Ti2VC2 (C2/m), (001) surface, 11.0 Å film
functional: GGA-PBEsol
calculated band gap: 0.00 eV

tetragonal Bi<sub>4</sub>Sc<sub>5</sub>Se(110) (I4/mmm, No. 139), 11.7 Å film
functional: HISS
calculated band gap: 0.00 eV

monoclinic Au<sub>5</sub>Hf(110) (C2/m, No. 12), 14.4 Å film
functional: HSE06
calculated band gap: 0.00 eV

hexagonal ScSH(11-20) (P-6m2, No. 187), 5.2 Å film
functional: HSE03
calculated band gap: 1.61 eV

tetragonal ordered Ta<sub>0.8</sub>Nb<sub>0.2</sub>Mo(110) (P4/mmm, No. 123), 9.0 Å film
functional: HSEsol
calculated band gap: 0.00 eV

SrIn2P2 (R-3m), (11-20) surface, 6.1 Å film
functional: GGA-PBEsol
calculated band gap: 0.00 eV

monoclinic Ni<sub>5</sub>Pt<sub>2</sub>Co<sub>2</sub> (C2/m, No. 12)
functional: HISS
calculated band gap: 0.00 eV

trigonal In<sub>2</sub>AgSc<sub>3</sub>(10-10) (P-3m1, No. 164), 12.8 Å film
functional: BEEF-vdW
calculated band gap: 0.00 eV